Simulation summary

r2SCAN run on Zn3SSe2 (Cc), As_S, 1 in 6 finished: cell length a = 6.866 Å, cell parameter along the b axis = 11.77 Å, cell length c = 6.870 Å, avg. dopant–NN distance (4 neighbors) = 2.390 Å, ΔV_atom/V_atom = 0.759 %
r2SCAN run on Sc10In3Te3 (P-62m) finished: cell length a = 8.441 Å, cell length c = 6.007 Å
r2SCAN run on Sn4S3Se2Te3 (Cm) finished: cell length a = 13.25 Å, cell parameter along the b axis = 8.099 Å, cell length c = 7.635 Å
r2SCAN run on AuSn3Sb2 (I4/mmm), In_Sn (next to 4 Au and 2 Sb), 1 in 15 finished: cell length a = 4.235 Å, cell length c = 17.97 Å, avg. dopant–NN distance (6 neighbors) = 3.048 Å, ΔV_atom/V_atom = -0.045 %